Computed values

A vacancy on the hafnium sublattice neighboring a phosphorus dopant on a silicon site (V_Hf–P_Si) in tetragonal HfO4Si (space group I41/amd) was studied in r2SCAN (remark: P_Si–v_Hf(-5) may not be converged; P_Si–v_Hf can rearrange into a lower defect), where its metastable (-5/-4) level relative to the valence band maximum equals 4.57 eV.
Within r²SCAN with HSE06 band edges, K on Na's site in K5Na3Mo4O16 (space group P1) (site 1a at 0.34 0.67 0.68) is found to have a number of singly occupied orbitals in the +1 charge state of 1 and a number of singly occupied orbitals in the 0 charge state of 0.00.
Within r2SCAN, half-Heusler BiHoPd (111) (Bi termination above Pd) is found to have a work function of 4.88 eV.
Within r2SCAN, orthorhombic Ba2PtSr (011) (space group Pnna) (a half layer of Sr termination above Ba) is found to have an out-of-plane displacement of outer strontium atoms (positive away from the slab centre) of -0.18 Å.
An erbium dopant on a magnesium site (Er_Mg) in antifluorite CMg2 (under the most favorable growth conditions for the defect) was studied in r²SCAN with HSE06 band edges, where its formation energy for E_F in the middle of the band gap equals 0.56 eV.
A neodymium dopant on a zinc site (Nd_Zn) in trigonal ordered ZnTe0.5Se0.5 (space group P3m1) (site 1a: 0 0 0) was studied in r²SCAN+rVV10 with HSE06 band edges (remark: 4f levels left out), where its (0/+1) level relative to the valence band maximum equals 1.48 eV and its (0/+1) level's depth below the conduction band minimum equals 0.02 eV.
F on O's site next to F on O's site in wurtzite ZnO (space group P63mc) was studied in r2SCAN, where its ΔE relative to the closest pair (lowest found, q = +2, d = 4.56 Å) equals -0.18 eV.
monoclinic CNTi4 (100) (space group P21/c) (Ti termination above C and, on the other side, Ti termination above N) was studied in r2SCAN, where its mean surface energy γ equals 2.81 J/m2 and its half the trace of the mean surface stress tensor (tensile positive) equals 1.9 N/m.
monoclinic Fe5Ni7 (312) (space group C2/m) (Fe5Ni7 termination above Fe5Ni7) was studied in r2SCAN, where its E_surf equals 2.18 J/m2.
tetragonal Fe2MoV5 (110) (space group I4/mmm) (V3Mo termination above V2Fe2) was studied in r2SCAN, where its work function equals 4.69 eV.
Within r²SCAN+U, a random alloy of BaMo0.2Sn0.8(PO4)2 (space group C2/m) is found to have a mean atomic volume of 14.2 Å³ per atom.
half-Heusler AsCoTi (111) (space group F-43m) (As termination above Co, from the bulk band edges) was studied in HSE06, where its CBM depth below vacuum equals 3.93 eV.
A carbon dopant on an oxygen site (C_O) in rhombohedral Ca3O5Si (Wyckoff position 9b at (0.12, 0.88, 0.46)) was studied in r²SCAN with HSE06 band edges (remark: The perfect crystal gains by a distortion that a defect or a carrier set off in another calculation, so it is probably unstable at 0 K, and these numbers are for the undistorted form), where its (+2/+3) level relative to the valence band maximum equals 0.94 eV, its (+2/+3) level's depth below the conduction band minimum equals 3.88 eV, its (+1/+2) level relative to the valence band maximum equals 1.59 eV, its (+1/+2) level's depth below the conduction band minimum equals 3.23 eV, its (-2/-1) level relative to the valence band maximum equals 3.77 eV and its (-2/-1) level's depth below the conduction band minimum equals 1.05 eV.
Within r2SCAN, orthorhombic ordered Sc3.5Ga1.5N (100) (space group Cmmm) (Sc7Ga3N2 termination above Sc7Ga3N2) is found to have a work function of 3.21 eV.
2H-MoSe2 (0001) (space group P63/mmc) (Se termination above Mo, from the bulk band edges) was studied in r²SCAN+rVV10, where its ionization potential equals 5.21 eV.
Within r2SCAN, monoclinic Cu6S8Se4Sn3Zn3 (20-1) (space group Cm) (Cu4Se3S (out of Cu6Se4S2) termination above Zn3Sn3S6) is found to have a work function of 5.53 eV.
monoclinic CoGd2Ge2 (100) (space group C2/m) (a half layer of Gd2Ge2 termination above Ge) was studied in r2SCAN, where its work function equals 3.39 eV.
A random alloy of Ga1.75Rh0.25Se3 (space group Cc) was studied in HSE06, where its calculated electronic band gap equals 0.73 eV.
The (10-10) surface of Zr5Al3 (space group P63/mcm) (ending in Zr over Zr and Al and, on the other side, ending in ZrAl over Zr) was studied in r2SCAN, where its mean surface energy γ equals 1.78 J/m2 and its half the trace of the mean surface stress tensor (tensile positive) equals 1.3 N/m.
Within r²SCAN with HSE06 band edges, a phosphorus dopant on a silicon site (P_Si) in tetragonal As4Be2GeSi (space group I-4) is found to have a (0/+1) level relative to the valence band maximum of 1.22 eV and a (0/+1) level's depth below the conduction band minimum of 0.03 eV.
Within r2SCAN, monoclinic CFLa (100) (space group C2/m) (F termination above La) is found to have a mean tensile surface stress (τ_11 + τ_22)/2 of 0.6 N/m.
La on Y's site in YF3 (space group P63/m) was studied in r²SCAN with HSE06 band edges, where its number of singly occupied orbitals in the 0 charge state equals 0.00 and its number of singly occupied orbitals in the -1 charge state equals 1.
A neutral Zn vacancy in BaZnTe2O7 (space group Ama2) (Zn-rich) was studied in r2SCAN, where its defect formation energy equals 6.61 eV.
A lithium dopant on a strontium site (Li_Sr) in orthorhombic CaSiSr (space group Pnma) was studied in HSE06, where its (-1/0) level relative to the valence band maximum equals 0.01 eV and its (-1/0) level's depth below the conduction band minimum equals 0.84 eV.
Within r²SCAN with HSE06 band edges, a vacancy on the sulfur sublattice (V_S) in trigonal Mg2S3Sr (space group P-3m1) (Wyckoff position 1b at (0, 0, 0.5)) (remark: further charges may be stable) is found to have a full width at half maximum of the emission band at 300 K for hole capture at charge +1 of 0.50 eV.
Sn on Sb's site in rhombohedral SbI3 (space group R-3) was studied in r²SCAN+rVV10 with HSE06 band edges, where its (-1/0) level relative to the valence band maximum equals 0.91 eV and its (-1/0) level's depth below the conduction band minimum equals 1.70 eV.
Within r²SCAN with HSE06 band edges, F on O's site in YScO2(O2) (space group Cm) (site 2a at 0.59 0 0.76) is found to have a number of singly occupied orbitals in the +1 charge state of 0.00, a number of singly occupied orbitals in the 0 charge state of 1 and a number of singly occupied orbitals in the -1 charge state of 0.00.
kappa-phase Hf9Mo4Si (10-11) (a half layer of Mo termination above Hf) was studied in r2SCAN, where its out-of-plane displacement of outer molybdenum atoms (positive away from the slab centre) equals -0.14 Å.
A vacancy on the silver sublattice (V_Ag) in tetragonal AgCuSnTe4Zn (space group I-4) (under the most favorable growth conditions for the defect) was studied in r²SCAN+rVV10 with HSE06 band edges, where its formation energy for E_F in the middle of the band gap equals 0.30 eV.
A self-trapped hole in BaW2TeO9 (space group P21) was studied in r2SCAN, where its self-trapping energy equals 0.71 eV, its level energy relative to the VBM (E − E_VBM) equals 1.78 eV, its lattice deformation energy equals 1.07 eV and its activation energy for hopping equals 0.16 eV.
Within r²SCAN+rVV10, orthorhombic ordered Mg0.5Cd0.5Te (100) (space group Pmc21) (CdTe termination above MgTe and, on the other side, MgTe termination above CdTe) is found to have a mean surface energy γ of 0.39 J/m2 and a half the trace of the mean surface stress tensor (tensile positive) of 0.3 N/m.
A nitrogen dopant on a tellurium site (N_Te) in orthorhombic CdCsHoTe3 (space group Cmcm) (8f (0, 0.38, 0.54), growth conditions giving the lowest defect formation energy) was studied in r²SCAN+rVV10 with HSE06 band edges, where its formation energy for E_F in the middle of the band gap equals 1.80 eV.